Formula & Symmetry & Case & Functional & Remark & Result \\
\hline
amorphous form of InGaZnO$_4$ & - & O atom (neighbours Ga at 1.86 Å (which has 4 O), Ga at 1.87 Å (4 O), Ga at 2.05 Å (5 O), Zn at 2.17 Å (4 O)), defect-free, melt-quenched sample 7, broadened by 1 eV, energy scale aligned to the experimental peak of ZnO & r2SCAN with half a core hole & such values missed their lab check; a learned potential made the glass & oxygen K-edge XAS onset (0.25 Mb cross-section threshold) 533.16 eV; O K-edge XAS centroid (528–548 eV) 539.28 eV; X-ray absorption peak energy E$_p$ (O K edge, 1st of 2 peaks) 536.2 eV; O K-edge absorption peak energy (2nd of 2 peaks) 539.1 eV \\
Cl in place of one Ti atom 4.2 Å below the Al-terminated γ-TiAl(110) surface & - & indices of the four-atom cell & r2SCAN+rVV10 on rescaled rev-vdW-DF2 geometries & the same calculation in rev-vdW-DF2 missed its lab check on pure metals; the slab may have a lower magnetic state & substitution energy ΔE$_{sub}$ (Cl source: HCl gas minus 0.5 H$_2$, Ti sink: solid Ti) 2.43 eV \\
amorphous SiO$_2$ with 4.1 OH per 100 Å² of surface & - & reaction [C7H17NO2Si]H* + HfCl4 → [C7H17NO2Si]HfCl3* + HCl at a full inhibitor layer of (3-aminopropyl)triethoxysilane (bound by APTES + H* → SiC7H18NO2* + C2H6O; 1.4 per nm²), less one molecule per cell,, 10 Pa gas pressure, 1.45 nm² cell & transition-state theory on optB88-vdW//r2SCAN+rVV10 & not checked against measurements; no saddle was found; one patch of a glass that a learned potential made; the products lie above the transition state; the slab has a lower form; with estimated vibrations & lg(r$_{net}$ / s⁻¹) per site, competing pathways excluded, T = 150 °C -13.7; lg(r$_{net}$ / s⁻¹) per site, competing pathways excluded, T = 250 °C -8.6; lg(r$_{net}$ / s⁻¹) per site, competing pathways excluded, T = 350 °C -5.2 \\
the reaction C2H2* → 2 CH* on Ru(10-15) & - & - & harmonic transition-state theory on rev-vdW-DF2 & this method missed its lab check on barriers & log10 of the forward rate constant in s⁻¹ at 200 °C 1.8; log10 of the forward rate constant in s⁻¹ at 300 °C 3.8; log10 of the forward rate constant in s⁻¹ at 400 °C 5.2; log10 of the site-normalized backward rate constant in s⁻¹ at unit coverages, 300 °C 0.2; log10 of the reactive uptake coefficient per gas-surface collision at T = 300 °C 0.0 \\
non-crystalline In–Ga–Zn oxide with [In]:[Ga]:[Zn] = 1:1:4 & - & O atom (of a hydroxyl; neighbours Zn at 2.00 Å (which has 4 O), Zn at 2.03 Å (4 O), Zn at 2.08 Å (6 O); H at 1.002 Å; 1.0 Å from the defect) at interstitial H (charge +1; as a hydroxyl; nearest metals Zn at 2.4 Å, Zn at 2.4 Å, Zn at 2.5 Å, Zn at 2.7 Å and Zn at 2.8 Å) & r2SCAN ΔSCF & a learned potential made the glass; without the cell's charged background, about 0.2 eV higher per unit of positive charge & O 1s core-level binding energy shift relative to the O average in the defect-free film 0.87 eV \\
gaseous TiH4 & - & name: titanium tetrahydride & PBE0-D3(BJ)//ωB97X-D3(BJ) & not checked against measurements & VIE 11.07 eV; adiabatic ionization energy (rearranged cation) 7.21 eV; vertical EA 1.32 eV; AEA 1.72 eV; negative-ion vertical detachment energy 1.91 eV \\
gas-phase reaction [ZnHEt]2 → 2 ZnHEt & - & - & r2SCAN-D4//PBE0-D3(BJ) & not checked against measurements & Δ$_{diss}$H(298 K) 51.1 kJ mol⁻¹ \\
Zn$_7$Nb$_6$ & R$\bar{3}$m & - & rev-vdW-DF2 & - & atomic volume 15.5 Å3/atom \\
reaction MoI$_4$* + Si* → MoI$_3$* + SiI* on Si-terminated Mo$_5$Si$_3$(110) & - & - & harmonic transition-state theory on optB88-vdW//rev-vdW-DF2 & the same calculation in rev-vdW-DF2 missed its lab check on barriers & log10(k$_f$/s⁻¹) at 200 °C, per site at unit coverages 8.4; log10(k$_f$/s⁻¹) at 300 °C, per site at unit coverages 9.2; log10(k$_f$/s⁻¹) at 400 °C, per site at unit coverages 9.8; log10 of the site-normalized backward rate constant in s⁻¹ at unit coverages, 300 °C -7.0 \\
gas-phase dissociative ionization e⁻ + GeMe3(CH2tBu) → GeMe3 + CH2tBu⁺ (rearranged) + 2 e⁻ & - & - & B2GP-PLYP-D3(BJ)//ωB97X-D3(BJ) & not checked against measurements & thermochemical threshold at 0 K 9.76 eV \\
alpha-Al2O3 & R-3c & Ir on Al's site, in its lowest form at each charge & HSE06 hybrid DFT & the supercell may bias an open shell's anisotropy; not checked against measurements & formation energy relative to the unstrained crystal at -1.5% hydrostatic volume strain, charge +2, Fermi energy at the valence band edge 197 meV; formation energy relative to the unstrained crystal at +1.5% hydrostatic volume strain, charge +2, Fermi energy at the valence band edge -189 meV; formation energy at -2% (001) biaxial strain relative to the unstrained crystal, charge state +2, Fermi level at the valence band maximum 507 meV; formation energy at +2% (001) biaxial strain relative to the unstrained crystal, charge state +2, Fermi level at the valence band maximum -77 meV; formation enthalpy change of the defect in charge state +2 with uniaxial loading along [100] to -1% strain, preferred orientation, Fermi energy at the valence-band edge 66 meV; formation enthalpy change of the defect in charge state +2 with uniaxial loading along [100] to +1% strain, preferred orientation, Fermi energy at the valence-band edge -27 meV \\
cubic GaAs & - & vacancy on the Ga sublattice next to N incorporated on the As sublattice, charge -3, atom: N with 3 Ga at 1.92 Å, part of the defect & HSE06 ΔSCF on r2SCAN geometries & such values missed their lab check; one k-point can split like atoms by about 0.3 eV & N 1s core-level binding energy shift relative to substitutional N on the As site in charge state 0 -1.93 eV \\
SiCl on Si-terminated h-MoSi$_2$(10$\bar{1}$1) & - & - & optB88-vdW//rev-vdW-DF2 & the same calculation in rev-vdW-DF2 missed its lab check & energy of formation from SiH$_4$(g), HCl(g) and H$_2$(g) -1.61 eV \\
bare TiN(100) versus methylated amorphous SiO2 (a model of SiOCH), with 2.8 Si-CH3 and 1.4 OH per nm² & - & initial uptake of bis(ethylcyclopentadienyl)ruthenium after the inhibitor butylphosphonic acid (100 Pa; a layer with a one-molecule gap in each cell wherever it stays, which leaves SiOCH with none), precursor at 10 Pa & transition-state theory on r2SCAN+rVV10 (no better than guessing on published processes) & this method missed its lab check on sticking probabilities; first steps on ideal surfaces, not a film's selectivity; one patch of a glass that a learned potential made; the limits are for a further step that takes 1 s or no time; the slab may have a lower form; this approach missed its lab check on selectivity; uptake on SiOCH may be too high; uptake on TiN(100) may be too low & lower limit of log10(uptake rate on TiN(100) / uptake rate on SiOCH) at 150 °C -58.3; log10 of the TiN(100)/SiOCH uptake rate ratio, upper limit, at 150 °C -54.4 \\
pristine TiN(100) & - & C atom (bonded to H, 2 C and Ru, and to Ti of the surface) of intact adsorbed (benzene)(1,3-cyclohexadiene)ruthenium, coverage = 0.86/nm2 & r2SCAN+rVV10 & partly dissociated, with a bond stretched by over 18% & C–H bond length 1.09 Å; smallest bonded C–C distance 1.43 Å; d$_{max}$(C–C) 1.44 Å; C–Ru bond length 2.15 Å; carbon–titanium bond distance to the surface 2.63 Å; z − z(top heavy atom of the adsorbate-free surface) 2.5 Å \\
a free-standing (010) film of 6 cation layers cut from polar orthorhombic (Pca21) HfO2 & - & polar axis c, with 1 × (O added as a peroxide) on each face per 26 Å² cell & r2SCAN+rVV10 & not checked against measurements; the k-mesh can miss a band edge & electron affinity (EA) based on the bulk conduction band edge, averaged over the top and bottom surfaces 2.82 eV \\